hybrid DFT (HSE06) gives nickel at the iridium position in CsCl-type AlIr (1/16 substitution) (remark: doubtful) a substitution energy of 1.1 eV.
DFT-PBEsol predicts that arsenic at the nitrogen position in Ba3Si6N2O12 [No. 147] (1/4 substitution) (remark: doubtful: two programs disagree under PBEsol) has a substitution energy of 5.7 eV.
DFT-PBEsol predicts that Bi substituting for Si (next to 1 Ir, 4 Ni and 4 Pd) in IrPdNi2Si2 [P4mm] (1 in 8) has a substitution energy of 3.1 eV.
r2SCAN+D3(BJ) gives nitrogen at the oxygen position (site 2 of 3) in InAgSe2O8 [No. 12] (1/32 substitution) (remark: doubtful: it includes the strain energy of another functional's geometry) a substitution energy of 4.4 eV.